Computed values

hybrid DFT (HSE06) run on V2Al3 in #213 finished: theoretical band gap E_g = 0.00 eV
HSE03 run on FeCo14Ge in #123, neutral O in an interstitial position, 32-atom host supercell finished: total spin moment per cell = 56.66 μB, largest on-site spin moment = 3.282 μB
DD-r²SCANH run on La2Zr2O7 in Fd-3m, Eu substituting for La, 1 in 8 finished: theoretical gap between the highest occupied and lowest unoccupied levels = 4.138 eV, total spin moment per cell = 6 μB, largest on-site spin moment = 5.982 μB
WC run on CaFeNiAs2 in #119 (remark: not the ground state) finished: theoretical band gap E_g = 0.00 eV
DFT (PBEsol) run on Y2RuF2(100) slab in #139, 5.2 Å thick finished: surface energy = 1.41 J m-2
BLYP+D3(BJ) run on Mg2Cd2SeTe3 in Pmm2, neutral Cd vacancy (next to 2 Se and 2 Te), 32-atom cell, from the pure elements (remark: doubtful: it includes the strain energy of another functional's geometry) finished: E_form = 3.03 eV
r²SCAN-L run on Co6AgIrAl8 in Pm-3m finished: N(E) within ~0.4 eV of E_F = 0.397 states/eV per atom, spin polarisation of the electronic states near the Fermi level = 36.34 %
hybrid DFT (HSE06) run on Ni6In2BiSb in P-6m2, neutral In vacancy, 30-atom cell, from the pure elements (remark: doubtful: it includes the strain energy of another functional's geometry) finished: E_form = 3.21 eV
DFT (PBEsol) run on SrPd4Bi2 in #136 finished: formation enthalpy = -0.45 eV atom⁻¹
hybrid DFT (HSE06) run on AgGaSe2 in P-4m2 finished: theoretical band gap E_g = 0.93 eV [experiment: AgGaSe2 (I-42d): band gap 1.83 eV (direct)]
DD-RSH-CAM run on InGaAl2Sb4 in #38, neutral antisite Ga on the Al sublattice (site 2 of 2), 32-atom host supercell finished: theoretical widest DOS gap near the Fermi level E_F = 1.045 eV, theoretical gap between the highest occupied and lowest unoccupied levels = 1.045 eV
DFT (PBEsol) run on RbAgS3(001) slab in #15, 14.0 Å thick finished: surface energy = 0.14 J m-2
hybrid DFT (HSE06) run on Pd2B in #58, Mg on the Pd site, 1 out of 16 finished: N(E) within ~0.4 eV of E_F = 0.199 states/eV per atom
hybrid DFT (HSE06) run on Ba2Pd4As3Bi in #21 finished: N(E) within ~0.4 eV of E_F = 0.444 states/eV per atom
hybrid DFT (HSE06) run on HfTiMoNi in #99, neutral Ni vacancy defect, 32-atom host supercell finished: N(E) within ~0.4 eV of E_F = 0.643 states/eV per atom
hybrid DFT (HSE06) run on Ge13Si in #146, neutral Ge vacancy defect (site 2 of 5), supercell size: 42 atoms, chemical potential limit: Si-rich (remark: doubtful: it includes the strain energy of another functional's geometry) finished: E_form = 3.41 eV
hybrid DFT (HSE06) run on Zr2Ta3Si4(010) slab in #14, 10.2 Å thick finished: N(E) within ~0.2 eV of E_F = 0.335 states/eV per atom
DFT (r2SCAN) run on Ti6Ni2N(100) slab in #12, 15.1 Å thick finished: N(E) within ~0.2 eV of E_F = 1.030 states/eV per atom
DFT (PBEsol) run on Ba3In2AsP3 in #8 finished: mixing energy relative to Ba3In2As4 and Ba3In2P4 in the C2/m structure = 11.96 meV per atom
DFT (r2SCAN) run on Ti2NbZn3 in #123 finished: formation enthalpy = -0.19 eV atom⁻¹
DFT (r2SCAN) run on Pd3In2Sb(110) slab in #63, 12.2 Å thick finished: WF = 4.46 eV
HISS run on CoAlCl6, neutral Co vacancy in a sheet, 32-atom cell finished: valence band maximum below the vacuum level = 8.37 eV
PET-MAD-S 1.6 (machine-learned potential) run on K4ZnBi2 in #20, Te on the Bi site, 1 out of 8 finished: substitutional energy = -1.27 eV
PET-OMat-S (machine-learned potential) run on TaVGe(100) slab in #129, 5.4 Å thick finished: surface energy = 2.42 J m-2
DFT (r2SCAN) run on In2Al5Sb7 in Imm2 finished: lattice parameter a = 4.442 Å, lattice parameter b = 31.09 Å, length of lattice vector c = 6.277 Å
r²SCAN+rVV10 run on rhombohedral MoB2, Mn on the Mo site, 1 out of 8 finished: N(E) within ~0.4 eV of E_F = 0.294 states/eV per atom
SevenNet-0 (machine-learned potential) run on SnSi2 in #6, neutral Si vacancy defect (site 3 of 8), supercell size: 24 atoms, chemical potential limit: Sn-rich finished: E_form = 0.95 eV
DFT (PBEsol) run on Y2Pt2In in #127 finished: bulk modulus K = 109 GPa
hybrid DFT (HSE06) run on GeSi2C3 in #8 finished: lattice parameter a = 10.44 Å, lattice parameter b = 3.128 Å, length of lattice vector c = 4.569 Å
DFT (r2SCAN) run on Ba7SrGe4As8 in #1 finished: atomic volume = 31.3 Å³/atom
PET-OMat-S (machine-learned potential) run on TiPt2Al in #123 finished: softest optical mode frequency at q = 0 (negative if unstable) = 75.03 cm⁻¹
hybrid DFT (HSE06) run on MgCd5Te6 in #3 finished: theoretical widest DOS gap near the Fermi level E_F = 1.771 eV, theoretical gap between the highest occupied and lowest unoccupied levels = 1.771 eV